{"compound": "orthorhombic N4NbZr3", "space_group": "No. 65", "method": "WC", "calculated band gap [eV]": 0.0}